PBEsol0 gives HfS4Se2Sn2 (space group Cm) (under biaxial strain of +2.4% in the (001) plane) a computed band gap of 1.7 eV. HSE gives Mo5Nb2Ta (space group I4/mmm) (under biaxial strain of -0.5% in the (001) plane) a computed band gap of 0.0 eV. HSE06+D3(BJ) predicts that AuBrSe (space group P-1) has a computed band gap of 1.0 eV. GW (G₀W₀@PBEsol) predicts that HgLi2Te2 (space group I4/mmm) has a computed band gap of 1.2 eV.